crystal  space group  system  method  remark  result
Ba3MnBi2O9  P-3m1  -  PBEsol  -  calculated energy band gap 0.00 eV
W3Se4  P6_3/m  -  GFN1-xTB (tight binding)  doubtful: it relaxed to a cell whose proportions differ from the given one's by over 8%  lowest optical phonon frequency at Γ (imaginary shown as negative) 50.58 cm^-1
Fe3Zn2Sn  P-3m1  -  PET-OMat-S (machine-learned potential)  -  elastic stiffness coefficient c11 140.7 GPa; elastic stiffness coefficient c12 46.01 GPa; elastic stiffness coefficient c13 10.45 GPa; elastic stiffness coefficient c33 124.1 GPa; elastic stiffness coefficient c44 1.55 GPa
Ta5Mo  Cmmm  at 16 GPa  EAM (force field)  -  mean atomic volume 16.4 Å3/atom